DFT results

optB88-vdW//r²SCAN+rVV10 predicts that the reaction HfCl4 → HfCl3* + Cl* at a full inhibitor layer of hexafluoroacetylacetone (enol) (bound by Hhfac + OH* → C5HO2F6* + H2O; 2.5 per nm²), less one molecule per cell, on amorphous HfO2 with 6.7 OH per nm² (1.19 nm² cell) (remark: not checked against measurements; one patch of a glass that a learned potential made; the reference layer relaxed to a lower form) has an E_TS relative to the separated reactants of -1.06 eV, an activation barrier relative to the adsorbed state of 0.36 eV, a TS energy on the inhibited surface relative to that on the uninhibited surface, each at its best site of 0.94 eV and an energy of the adsorbed products relative to the separated reactants of -1.83 eV.